First-principles data

Q: What does DFT (r2SCAN) give for CuBiSrS3 (space group No. 62)?
A: The static dielectric constant is 39.